First-principles data

formula  symmetry  system  functional  remark  result  experiment
NaLaSn  Pnma  -  r2SCAN  -  density 4.98 g/cm³; energy above competing phases 59 meV/atom; cohesive energy 3.37 eV/atom; states at Fermi level 0.04 per eV per atom  -
ordered BSe0.25S0.75  R3m  -  r2SCAN+rVV10  -  net moment 0.00 μB per atom  -
Gd3MnCl  P3m1  -  PBE  -  density 6.55 g/cm³; energy above competing phases 29 meV/atom; cohesive energy 3.88 eV/atom; states at Fermi level 0.99 per eV per atom  -
CuAuI2  P3121  -  HSE06  -  calculated least direct gap 3.10 eV  -
SrCo2O6  P-31m  -  r2SCAN  -  calculated band gap 0.00 eV  -
UB2  P6/mmm  -  r2SCAN  -  bulk modulus 205 GPa  bulk modulus = 216 GPa
K3As5O9  P31m  -  r2SCAN  -  net moment 0.00 μB per atom  -
TiNi8  I4/mmm  -  r2SCAN  -  density 8.75 g/cm³; energy above competing phases 31 meV/atom; cohesive energy 4.83 eV/atom; states at Fermi level 0.81 per eV per atom  -
SnIF  Pnma  -  r2SCAN+rVV10  -  density 5.43 g/cm³; energy above competing phases 24 meV/atom; cohesive energy 3.40 eV/atom  -
Rb3Ca2H7  I4/mmm  -  PBE  -  volume 20.4 Å³ per atom  -
BeAlCrO4  C2/m  -  PBE  -  energy of formation -2.51 eV per atom  -
UNCl  P4/nmm  -  r2SCAN  -  largest atomic moment 1.69 μB; magnetisation 0.00 T; lead of parallel spins over the best other order -89 meV per magnetic atom  -
Cs2NpBr6  Fm-3m  -  r2SCAN+rVV10  -  net moment 0.00 μB per atom  -
VO2  Pca21  transition: Curie  PBE+U linear response, mean field  -  mean-field Curie temperature by linear response 318 K  -
Na2VBr4  Cmmm  -  r2SCAN+U  the magnetic order is undecided  largest atomic moment 2.63 μB; magnetisation 0.18 T; lead of parallel spins over the best other order 0.0 meV per magnetic atom  -
ZnFeI2F2  I4122  -  r2SCAN+U  -  volume 21.6 Å³ per atom  -